With HSE06+D3(BJ), we obtain for TeO2F2 (P4/mmm) a calculated Eg^dir of 3.692 eV.
Calculations on CaIrO3-type aluminum oxide with GLLB-SC yield a directionally averaged hole effective mass (harmonic mean) of 1.153 m_0.
Calculations on ordered Ta₀.₅Nb₀.₅N (No. 51) with PET-OMAD-S (machine-learned potential) yield a heat of formation of -1.31 eV atom⁻¹.
With HSE12s, we obtain for WMo₃SSe₇ (No. 156) a calculated bandgap energy of 0.87 eV.